Computed values

One impact of a neutral 25 eV Ar atom on Cl-terminated Si(100)-(2×1) with 3.4 Cl per nm² replaced by F (incident along the normal, aimed at a point 0.1 Å from the highest Si atom, on a line that passes 0.58 Å from F 1.5 Å above the top and 0.10 Å from Si at the top, slab at 0 K, at the moment of the greatest force on the projectile) was studied in DFT-r2SCAN (remark: not checked against measurements; one trajectory, not a mean), where its potential energy relative to the slab at rest and the projectile at infinity equals 8.72 eV.